GAM run on Ag₅Cu₄ (101̄1) surface (space group P3̄m1, trigonal), 9.5 Å film finished: work function Φ = 4.1 eV
N12 run on YFeIrSi₂ (100) surface (space group I4̄m2, tetragonal), 8.0 Å film finished: work function Φ = 4.0 eV
OFR2 run on Au3Ag8, (100) film, about 9 Å thick ({510} on the underlying cubic axes) finished: work function Φ = 4.2 eV
DFT (PBEsol) run on FrCuAs (110) surface (space group C2/m, monoclinic), 11.9 Å film finished: work function Φ = 3.8 eV
DFT (LDA) run on IrTe₅, film, in (010) orientation,, about 8 Å thick finished: work function Φ = 5.0 eV
DFT (r2SCAN) run on PdAuSn (110) surface (space group I4mm, tetragonal), 15.0 Å film finished: work function Φ = 4.7 eV
r2SCAN+SOC run on Mo₄BSi (101) surface (space group P4/mcc, tetragonal), 5.5 Å film finished: work function Φ = 4.2 eV
hybrid DFT (HSE06) run on Au5Ag2In3 (space group C2/c), (001) surface, 7.7 Å film finished: work function Φ = 4.4 eV